DFT results

crystal	space group	case	method	result
orthorhombic SnTiO₂Se	Pmm2, No. 25	-	HSE03	calculated band gap 0.00 eV
chalcopyrite copper gallium diselenide	-	+3% (001) biaxial strain, out-of-plane dimension fixed	PET-OMAD-S+D3(BJ) (machine-learned potential)	lowest optical phonon at the zone centre (negative if imaginary) 62.06 cm⁻¹
Al4AsSb3	R3m	+3% biaxial strain in the (0001) plane	PET-OMat-S+D3(BJ) (machine-learned potential)	energy relative to the unstrained cell 17.80 meV/atom; mean in-plane stress, positive in tension 3.291 GPa
fluorite SrCl2	Fm-3m	on the lattice of BaCl2	DFT-PBEsol	mean distance to the nearest neighbour 3.146 Å; mean distance from the Sr site to its 8 nearest neighbours 3.146 Å